First-principles data

Compound	Space group	Theory	Magnetic moment per atom [μB/atom]
Ni1 Pt4 Ru1	Amm2, no. 38	HISS	0.91